According to r2SCAN on r2SCAN+rVV10 geometries, intact adsorbed AlMe2(OiPr) on clean NiSi(010) slab (Miller indices referred to the Pnma cell with b shortest) (coverage 0.44 per nm²) (remark: the thin slab distorts; the surface is metastable, as it has a lower form; at best metastable, as a reacted form is lower) has a post-adsorption work function φ of 4.29 eV.
According to r2SCAN on r2SCAN+rVV10 geometries, the adsorbed product of the step NMe2* → MeN=CH2* + H* (earlier: NMe2 is adsorbed alone) on adsorbate-free Rh(111) (coverage 1.01 per nm²) (remark: the product may have lower forms) has a post-adsorption work function φ of 4.48 eV.
At the r2SCAN on r2SCAN+rVV10 geometries level, the adsorbed product of the step N-H* + Ta(NMe2)5 → N-Ta(NMe2)4* + HNMe2 on TiN(111) with a full NH adlayer extending the nitrogen sublattice (coverage 1.08 per nm²) (remark: an idealized termination; the product may have lower forms) shows a post-adsorption work function φ of 2.89 eV.
At the r2SCAN on r2SCAN+rVV10 geometries level, intact adsorbed Si2Cl6 on adsorbate-free Ir(111) (coverage 0.98 per nm²) (remark: at best metastable, as a reacted form is lower) shows a post-adsorption work function φ of 5.10 eV.
According to r2SCAN on r2SCAN+rVV10 geometries, the adsorbed product of the step Mo(CO)6 → Mo(CO)5* + CO* on adsorbate-free Co(0001) (coverage 1.19 per nm²) (remark: the product may have lower forms) has a post-adsorption work function φ of 5.50 eV.
According to r2SCAN on r2SCAN+rVV10 geometries, the adsorbed product of the step N2H4 → NH2* + NH2* (N2H4 dissociates at its N-N bond) on adsorbate-free Cu(111) (coverage 1.14 per nm²) (remark: the product may have lower forms) has a post-adsorption work function φ of 4.04 eV.
According to r2SCAN on r2SCAN+rVV10 geometries, reacted WOCl4 (split into ClOW (on W) and 3 × Cl (on W)) on bare W(110) (coverage 0.88 per nm²) (remark: other products may be lower) has a post-adsorption work function φ of 4.43 eV.
At the r2SCAN on r2SCAN+rVV10 geometries level, reacted AsH3 (split into As (on Ta) and 3 × H (on Ta)) on adsorbate-free Ta(110) (coverage 0.81 per nm²) (remark: other products may be lower) shows a post-adsorption work function φ of 4.90 eV.